Computed values

Formula & Case & Method & Magnitude of the imaginary frequency [cm-1] & Total Hirshfeld charge on the first reactant's atoms [e] \\
\hline
transition state of the gas-phase ligand exchange Ru(MeCp)2 + AlCl3 → Ru(MeCp)Cl + Al(MeCp)Cl2 & step 1 of the 2-step path with 2S+1 = 1 & ωB97X-D3(BJ) & 132 & 0.36 \\